AlCl₃, neutral aluminum vacancy in a sheet, 32-atom cell, Al-rich / GGA-PBEsol / defect formation enthalpy ΔHf 8.36 eV